Formula; System; Method; Remark; Result
amorphous indium gallium zinc oxide with an atomic ratio of In:Ga:Zn = 1:1:4; 12 Ga atoms, non-defective cell, melt-quench realization 4; HSE06 on r2SCAN geometries; "such values missed their lab check; a learned potential made the glass"; mean absolute ⁷¹Ga quadrupolar coupling constant C_Q over all sites 16.3 MHz
aqueous cleavage of the Si-O bond of SiF3-OSO2OH (a cluster model of SiO2 in sulfuric acid) by HF with H3O⁺; microsolvated by 3 additional H2O, c(preassociated etchant) = 1 mol/L, associative path; B3LYP-D4/C-PCM; this method missed its lab check; G(top) − G(bottom) at 25 °C for the two points that set the ωB97M-V barrier 23.3 kJ/mol
bare monoclinic HfO2(-111); ordered monolayer of the thiol C8H18S (R-SH → RS* + H*, R = octyl, H* on a surface anion), 2.29 molecules per nm², 1 per cell; rev-vdW-DF2; "this kind of calculation missed its lab check; such changes were mostly too negative"; work function change upon coating (vacuum level shift, no band bending) -0.89 eV
Si0.5Ge0.5(100)-(2×1), with one H on each dimer atom; etch step (*Si)2(*SiH)GeF + HF(g) + H2O(g) → (*Si)(*SiH)GeF2 + *SiH + H2O(g) (HF breaking the Ge-Si back bond, with H2O as the proton's relay), initial first coordination shell of one Ge: F at 1.76 Å and Si at 2.40, 2.41, 2.45 Å, in-plane cell area 1.22 nm²; ωB97M-V//r2SCAN+rVV10; "r2SCAN+rVV10 missed its lab check on barriers; one random arrangement of the alloy; other bonds change too"; "activation energy Ea, referenced to the adsorbed state 2.09 eV; energy of the TS referenced to the separated reactants 1.09 eV; barrier for the reverse step, starting from the adsorbed products 1.59 eV"